Computed values

YPt2Sn2 (I4/mmm) was studied in PET-OMat-S (machine-learned potential), where its volume equals 22.6 Å³/atom.

Cd3Zn3Se2Te4 (P3m1) was studied in SevenNet-0 (machine-learned potential), where its volume equals 30.7 Å³/atom.

Within PET-OMat-S (machine-learned potential), ordered CdS0.6Se0.4 (I-4m2) is found to have a volume of 27.6 Å³/atom.

TaWMo2 (P2/m) was studied in PBE, where its volume equals 16.4 Å³/atom.